| crystal | space group | case | functional | remark | result |
|---|---|---|---|---|---|
| SiGeO4 | P2_1 | - | DFT-PBEsol | - | lattice parameter along the a axis 4.967 angstrom; unit-cell edge length b 8.466 angstrom; cell parameter along the c axis 5.097 angstrom; density 2.922 g/cm³; average nearest-neighbor distance 1.651 angstrom; conventional unit-cell parameter β 119.1 ° |
| Ga3Al3As3Sb2P | P31m | - | DFT-PBEsol | doubtful | me* 0.18 mₑ |
| ScNb3Re2 | Imm2 | - | PET-OMAD-S (machine-learned potential) | - | V/N 17.7 Å³ per atom |
| TaWC2 | P-6m2 | neutral W vacancy, 32-atom cell, from the pure elements | PET-MAD-S 1.6 (machine-learned potential) | - | E_form 2.50 eV |